{"compound": "Ga5C", "space_group": "C2", "method": "r2SCAN", "density [g/cm³]": 5.68, "energy above competing phases [meV/atom]": 29, "cohesive energy [eV/atom]": 3.61, "states at Fermi level [per eV per atom]": 0.13}